Simulation summary

- BAs in P6_3/mmc, two-dimensional (2D) nanosheet, layer number N = 1: PBE CBM depth below vacuum 4.00 eV
- CaCd3 in Pm-3m: PBEsol E_form -0.23 eV per atom [experiment: CaCd3 (phase not stated): formation enthalpy = -126 kJ/mol, or -0.3265 eV/atom]
- GaTe, two-dimensional (2D) nanosheet: PBE CBM depth below vacuum 3.87 eV
- Pt3Ge in C2/m: PBEsol (remark: doubtful) mean density of states in a window of roughly ±0.2 eV centred on EF 0.233 states/eV per atom